DFT results

rhombohedral CdMgLi₂N₂ [R3m]
functional: r2SCAN+rVV10
computed band gap: 0.82 eV